| crystal | theory | result |
|---|---|---|
| fcc Au(111)/rhombohedral MgPSe3(0001) | r2SCAN+rVV10 | smallest cross-interface atomic separation 2.99 Å; dipole potential step across the interface 0.862 eV |
| I4/mmm Na2HgO2(001) on P3121 GeO2(10-11) | r2SCAN+rVV10 | smallest cross-interface atomic separation 1.74 Å |